DFT results

Compound, Case, Theory, Remark, "Vertical trap level, charge -1 to -2, above the monoclinic HfO₂ valence band edge [eV]", Ionic relaxation energy in charge state -2 after a vertical transition from charge state -1 [eV], "Vertical trap level, charge -2 to -1, above the monoclinic HfO₂ valence band edge [eV]", Ionic relaxation energy in charge state -1 after a vertical transition from charge state -2 [eV], ΔQ (-1/-2) [amu^½ Å]
interstitial O near the monoclinic HfO₂(001)/amorphous SiO₂ interface, "5.1 Å into the monoclinic HfO2 from interface 2, bonded to 3 Hf + 1 O at charge +2, bonded to 3 Hf at charge -2", hybrid DFT (HSE06), one site in one model; a metastable level; the defect moves or rebonds away from this site; this method missed its lab check, 3.40, 1.82, 0.21, 1.37, 3.9